compound	theory	remark	Φ_Bn [eV]	Φ_Bp [eV]
CoSi2/O-terminated diamond (110) stack	r2SCAN with HSE06 band edges	this method failed its lab check	2.07	3.23
Gd3Si5/Si (001) stack, with segregated In	r2SCAN with HSE06 band edges	this method failed its lab check; 4f levels left out	0.31	0.81